Calculated properties

When CrTe₂ in Pa3̄, no. 205 is calculated with LDA (remark: doubtful: it includes the strain energy of another functional's geometry), the E − E_1T is 35.61 meV atom⁻¹. We ran PET-OMAD-S (machine-learned potential) on monoclinic NbTe₂ (remark: doubtful: it includes the strain energy of another functional's geometry) and found that its E − E_1T is -35.06 meV atom⁻¹. We ran revTPSS on HfSe2 in P63/mmc (remark: doubtful: it includes the strain energy of another functional's geometry) and found that its E − E_1T is 174.6 meV atom⁻¹. When ZrTe₂ in Pa3̄, no. 205 is calculated with PBE+D3(BJ), the E − E_1T is 296.7 meV atom⁻¹. We ran LDA on HfS₂ in Pa3̄, no. 205 (remark: doubtful: it includes the strain energy of another functional's geometry) and found that its E − E_1T is 255.3 meV atom⁻¹. We ran PET-MAD-S 1.6+D3(BJ) (machine-learned potential) on α-MgCl2 in R-3m and found that its E − E_1T is -2.12 meV atom⁻¹. When SnS₂ in P6₃/mmc, no. 194 is calculated with PBE+D3(BJ), the E − E_1T is 277.5 meV atom⁻¹.